Calculations on an O atom (bonded to 2 Ga and 1 Zn; 3.53 Å from the defect) at an O vacancy (charge 0; the missing O was bonded to 2 In and 2 Zn; nearest metals In at 1.4 Å, Zn at 2.0 Å, Zn at 2.0 Å, Zn at 3.3 Å and Ga at 3.3 Å) in amorphous InGaZnO4 (cooled at 270 K/ps) with r2SCAN meta-GGA (remark: such values missed their lab check; a learned potential made the glass; the structure isn't a minimum in HSE06; includes a lasting rearrangement of the glass) yield a ¹⁷O quadrupole coupling constant (C_Q) of 5.49 MHz and a quadrupolar asymmetry parameter ηQ of 0.55.